{"formula": "EuRu4B4", "sg": "I41/acd, tetragonal", "xc": "DFT (r2SCAN)", "B 2p PDOS per atom integrated over occupied states": 2.3, "mean energy of the filled boron 2p states measured from the Fermi level [eV]": -4.15}
{"formula": "ZrCoGa", "sg": "P-62m, hexagonal", "xc": "DFT (r2SCAN)", "Ga 4p PDOS per atom integrated over occupied states": 2.6, "mean energy of the filled gallium 4p states measured from the Fermi level [eV]": -2.45}
{"formula": "K2Pd(SO4)2", "sg": "P-1, triclinic", "xc": "DFT (r2SCAN)", "K 3p PDOS per atom integrated over occupied states": 6.0, "occupied K 3p band centre relative to the VBM [eV]": -11.64, "Pd 4d PDOS per atom integrated over occupied states": 8.6, "occupied Pd 4d band centre relative to the VBM [eV]": -1.25, "S 3p PDOS per atom integrated over occupied states": 1.2, "occupied S 3p band centre relative to the VBM [eV]": -6.85}
{"formula": "NaBi3O2(PO4)2", "sg": "P1, triclinic", "xc": "DFT (r2SCAN)", "Bi 6s PDOS per atom integrated over occupied states": 1.8, "occupied Bi 6s band centre relative to the VBM [eV]": -7.89, "Bi 6p PDOS per atom integrated over occupied states": 1.3, "occupied Bi 6p band centre relative to the VBM [eV]": -3.67, "P 3p PDOS per atom integrated over occupied states": 1.0, "occupied P 3p band centre relative to the VBM [eV]": -5.06}
{"formula": "RbPuGe2Cl8", "sg": "P-1, triclinic", "xc": "r2SCAN+U", "Rb 4p PDOS per atom integrated over occupied states": 6.0, "occupied Rb 4p band centre relative to the VBM [eV]": -9.84, "Pu 6d PDOS per atom integrated over occupied states": 1.7, "Pu 5f PDOS per atom integrated over occupied states": 5.2, "occupied Pu 5f band centre relative to the VBM [eV]": -0.54, "Ge 4s PDOS per atom integrated over occupied states": 1.9}
{"formula": "K2MgZrSe4", "sg": "P2/m", "xc": "r2SCAN+rVV10", "K 3p PDOS per atom integrated over occupied states": 6.0, "occupied K 3p band centre relative to the VBM [eV]": -13.51, "Zr 4d PDOS per atom integrated over occupied states": 2.6, "Se 4p PDOS per atom integrated over occupied states": 5.0, "occupied Se 4p band centre relative to the VBM [eV]": -1.90}
{"formula": "BaIr2Sn2", "sg": "I4/mmm, tetragonal", "xc": "DFT (r2SCAN)", "Ba 5p PDOS per atom integrated over occupied states": 6.0, "mean energy of the filled barium 5p states measured from the Fermi level [eV]": -13.19, "Ir 5d PDOS per atom integrated over occupied states": 8.2, "mean energy of the filled iridium 5d states measured from the Fermi level [eV]": -2.71, "Sn 5s PDOS per atom integrated over occupied states": 1.5, "mean energy of the filled tin 5s states measured from the Fermi level [eV]": -7.80}
{"formula": "RuIr", "sg": "Pmma", "xc": "DFT (r2SCAN)", "Ru 4d PDOS per atom integrated over occupied states": 7.2, "mean energy of the filled ruthenium 4d states measured from the Fermi level [eV]": -3.53, "Ir 5d PDOS per atom integrated over occupied states": 7.8, "mean energy of the filled iridium 5d states measured from the Fermi level [eV]": -4.16}
{"formula": "La2Ta3Si4", "sg": "P21/c", "xc": "DFT (r2SCAN)", "Si 3p PDOS per atom integrated over occupied states": 2.9, "mean energy of the filled silicon 3p states measured from the Fermi level [eV]": -3.03}
{"formula": "holmium(III) sulfide", "sg": "Pnma, orthorhombic", "xc": "DFT (r2SCAN)", "Ho 5d PDOS per atom integrated over occupied states": 1.8, "S 3p PDOS per atom integrated over occupied states": 4.7, "occupied S 3p band centre relative to the VBM [eV]": -2.40}
{"formula": "Ag4SeS", "sg": "P4mm, tetragonal", "xc": "DFT (r2SCAN)", "Ag 4d PDOS per atom integrated over occupied states": 9.8, "occupied Ag 4d band centre relative to the VBM [eV]": -3.92, "Se 4p PDOS per atom integrated over occupied states": 4.8, "occupied Se 4p band centre relative to the VBM [eV]": -2.98, "S 3p PDOS per atom integrated over occupied states": 4.9, "occupied S 3p band centre relative to the VBM [eV]": -3.13}
{"formula": "NaCaNpBr6", "sg": "P-31c", "xc": "r2SCAN+U", "Np 6d PDOS per atom integrated over occupied states": 1.7, "Np 5f PDOS per atom integrated over occupied states": 4.2, "occupied Np 5f band centre relative to the VBM [eV]": -0.33, "Br 4p PDOS per atom integrated over occupied states": 5.5, "occupied Br 4p band centre relative to the VBM [eV]": -2.39}